Calculated properties

Task: estimate the DFT-LDA result for Zn₃Se₂O [Cmc2₁] (remark: doubtful: it includes the strain energy of another functional's geometry).
Answer: formation energy referenced to the P63mc phases of ZnO and ZnSe 59.75 meV/atom